## homogeneous gas-phase silylation step ZrF₄ + SiH₂Cl₂ → Zr(SiHCl₂)F₃ + HF
ωB97X-D3(BJ) results
remark: an atom bridges the metal and another atom in the product
d(Zr–Si) of the new bond in the first product: 2.68 Å
BO_Mayer(Zr–Si) of the new bond in product 1: 0.74
Hirshfeld partial charge on the Zr atom of the first product: 0.79 e